Hf2NiSi2 in C2/m, point defect H_i^0, pure-element reservoirs, 30-atom supercell by HSE (remark: doubtful: it includes the strain energy of another functional's geometry) -> formation energy -0.32 eV